First-principles data

[ωB97M-V//ωB97X-D3(BJ)] gas-phase ion-pair formation e⁻ + nPrCHO → CH2CH2CHO⁺ (much stretched) + CH3⁻ + e⁻, parent molecule: butanal (remark: not checked against measurements; DFT may falsely share the charge between the ion's pieces): thermochemical threshold Eth(0 K) = 11.82 eV
[PBE0-D3(BJ)//ωB97X-D3(BJ)] the gas-phase dissociative electron attachment e⁻ + Hf(vinyl)Cl3 → HfCl3⁻ + C2H3 (remark: not checked against measurements): thermochemical threshold Eth(0 K) = 2.46 eV